Computed values

Formula, Symmetry, Case, Theory, Remark, ⟨d(H–Zr)⟩ over 3 Zr neighbors of the defect H [angstrom]
monoclinic zirconium dioxide, #14, "H-vacancy pair (Hᵢ–V_O), charge +1, at a 3-fold site of O, C1 symmetry", HSE06 at r²SCAN's lattice, the H fills the vacancy, 2.175